| formula | system | theory | remark | mean initial-state O 1s binding-energy shift (relative to the same atoms without the defect) [eV] |
|---|---|---|---|---|
| low-density a-InGaZnO4 model with ρ = 4.75 g·cm⁻³ | 12 O atoms (those within 4 Å of the defect) at an O vacancy holding one H (charge -1; as H on metal; the missing O was bonded to 1 In and 2 Ga; nearest metals Ga at 1.6 Å, Ga at 1.8 Å, In at 2.3 Å, Zn at 3.2 Å and Zn at 3.2 Å) | r2SCAN meta-GGA | not checked against measurements; a learned potential made the glass; metals trap two of the electrons, and in HSE06 such forms are almost never as stable as charge +1; without the cell's charged background, about 0.2 eV higher per unit of positive charge | -0.18 |